{"compound": "cubic diamond (carbon)", "system": "substitutional hafnium atom, charge +1, spin 1/2, about Cs symmetry, nucleus: C with 4 C at 1.48 to 1.57 Å, 3.28 Å from the atom with the most spin, mean of 2 alike", "method": "HSE06", "isotropic ¹³C hyperfine coupling a [MHz]": 10.1, "axial ¹³C hyperfine coupling b (A∥ = a + 2b) [MHz]": 0.68, "net spin on the atom (in its Voronoi cell) [electrons]": 0.005, "net s spin on the atom (in its PAW sphere) [electrons]": 0.001, "net p spin on the atom (in its PAW sphere) [electrons]": 0.002}
{"compound": "fluorinated bixbyite In2O3(111), with 3.4 F per nm²", "system": "ligand transfer F* + SiCl3(CH3) → Cl* + SiFCl2(CH3), which hands Cl to a top In atom (originally bonded to 3 O and 3 F), 1.78 nm² cell", "method": "HSE06-D3(BJ)//r2SCAN+rVV10", "remark": "not checked against measurements", "reaction energy (from the separated reactants to the separated products) [eV]": -0.99, "reaction energy (from the separated reactants to the adsorbed products, before desorption) [eV]": -1.65, "desorption energy of the gaseous product [eV]": 0.66}
{"compound": "zb-GaN supercell with Mg substituted at 18.8% of the cation positions and 6.25% of the N positions emptied to compensate", "system": "stress-free, one quasi-random Ga39Mg9N45 cell", "method": "r2SCAN+rVV10", "mean Bader charge of Ga [e]": 1.61, "mean Bader charge of Mg [e]": 1.67, "mean Bader charge of N [e]": -1.73}
{"compound": "clean (2×2)-reconstructed AlN(000-1) with aluminum adatoms", "system": "reaction B(C2H5)3(g) → B(C2H5)2* + C2H5* (dissociative adsorption; B(C2H5)2 goes to the N rest atom and C2H5 to the Al adatom) at an adatom and the nearest rest atom (bare Al and bare N), 1.00 nm² cell", "method": "transition-state theory on rev-vdW-DF2//r2SCAN+rVV10", "remark": "r2SCAN+rVV10 missed its lab check on barriers", "log10 of the rate constant of crossing the barrier in s⁻¹ (from the adsorbed state, 1100 °C)": 11.6, "log10 of the rate constant of crossing the barrier in s⁻¹ (from the adsorbed state, 1350 °C)": 11.9, "log10 of the rate constant of crossing the barrier in s⁻¹ (from the adsorbed state, 1600 °C)": 12.1}
{"compound": "a-SiC:H (42 at.% H, Si₄₀C₄₄H₆₀)", "system": "reaction Si-CH3 + H2S → Si-SH + CH4 of one molecule with one Si-CH3 bond, at one 1.89 Å bond picked for a low product, with the attacked Si bonded to 4 C, and the leaving C to 3 H and 1 Si at angles of 104°, 109° and 122° to the bond, in the product", "method": "r2SCAN+rVV10", "remark": "the glass is a bond-switching model", "Bader charge of the attacked Si [e]": 2.74, "Bader charge of the molecule's S [e]": -0.64}
{"compound": "BCl₃ adsorbed on hydroxylated MgO(111) having 13.1 bridging OH/nm²", "system": "coverage 1.09 per nm², intact", "method": "r2SCAN+rVV10", "remark": "a bond of the surface opens", "deformation energy of the surface [eV]": 3.37, "deformation energy of the adsorbate [eV]": 3.36, "interaction energy of the deformed adsorbate and surface [eV]": -8.64, "nonlocal dispersion term of the adsorption energy [eV]": -0.36, "zero-point energy change on adsorption [eV]": 0.03, "highest harmonic wavenumber of the adsorbate [cm-1]": 1172}
{"compound": "a-InGaZnO (In:Ga:Zn = 5:1:3)", "system": "O atom (bonded to 2 In and 1 Ga; 3.18 Å from the defect) at an O vacancy with one H 2.5 Å away (charge -1; as H on metal; the missing O was bonded to 3 In and 1 Zn; the metals nearest to the vacant site are In at 1.6 Å, In at 1.8 Å, Zn at 2.7 Å, In at 2.7 Å and In at 3.3 Å)", "method": "r2SCAN", "remark": "not checked against measurements; a learned potential made the glass; metals trap two of the electrons, and in HSE06 such forms are almost never as stable as charge +1; without the cell's charged background, about 0.2 eV higher per unit of positive charge; with the core hole its sign may differ", "initial-state O 1s binding-energy shift (relative to its element's mean in the defect-free film) [eV]": -0.66, "initial-state O 1s binding-energy shift (relative to the same atom without the defect) [eV]": -0.32}
{"compound": "fluorinated m-HfO₂(-111) at a coverage of 18.3 F atoms nm⁻²", "system": "surface Hf atom (bonded to 3 O and 4 F, and to O of the adsorbate; 2.1 Å below the adsorbate-free surface's top heavy atom) beside intact adsorbed H2O2, coverage 0.76 per nm²", "method": "r2SCAN+rVV10", "remark": "the surface is metastable, as it has a lower form; a bond of the surface opens", "shortest bond length Hf-O [Å]": 1.96, "longest bond length Hf-O [Å]": 2.29, "shortest bond length Hf-F [Å]": 2.04, "longest bond length Hf-F [Å]": 2.37, "bond length Hf-O (to the adsorbate) [Å]": 2.33}
{"compound": "an antiparallel bilayer of GaSe-type AlSe on GaSe in AbbA AccA stacking", "system": "sites lettered from the bottom, anions in capitals, strained to a common lattice", "method": "HSE06-D3(BJ) on r2SCAN+rVV10 geometries", "remark": "not checked against measurements; sensitive to the layer spacing, which this method didn't relax", "energy relative to AbbA BaaB stacking [meV per unit cell]": 95.43}
{"compound": "reaction 2 Co(acac)3(g) + 11 Si2Cl6(g) → Co2Si(s) + 21 SiCl2(g) + 9 C2H2(g) + 12 CO(g) + 24 HCl(g)", "system": "acac: acetylacetonate", "method": "RPBE//rev-vdW-DF2", "remark": "this method missed its lab check, putting depositions too far uphill", "electronic reaction energy [eV]": 76.35, "reaction free energy with each gas at 1 bar (200 °C) [eV]": 30.57, "reaction free energy with each gas at 1 bar (300 °C) [eV]": 22.22, "reaction free energy with each gas at 1 bar (400 °C) [eV]": 13.91}
{"compound": "β-Si3N4(0001) with 6.0 OH and 6.0 NH per nm²", "system": "ordered monolayer of the silanetriol C7H10O3Si (O-H* + R-Si(OH)3 → O-Si(OH)2R* + H2O, R = benzyl), 2 molecules per nm², 1 per cell", "method": "rev-vdW-DF2", "remark": "the silanes aren't cross-linked", "mean number of bonds to the surface [per molecule]": 1, "bond length from the molecule's Si to the surface's O [Å]": 1.63}
{"compound": "Al(CH₃)₂ClF* + RuF₄* -> Ru(CH₃)F₄* + Al(CH₃)ClF* on Al/Ru-terminated RuAl (110)", "method": "harmonic transition-state theory on RPBE//rev-vdW-DF2", "remark": "an adsorbate has partly split; only an estimate, as no saddle converged; further bonds break past the saddle", "log10 of the forward rate constant in s⁻¹ (200 °C, per site at unit coverages)": 4.5, "log10 of the forward rate constant in s⁻¹ (300 °C, per site at unit coverages)": 6.1, "log10 of the forward rate constant in s⁻¹ (400 °C, per site at unit coverages)": 7.2}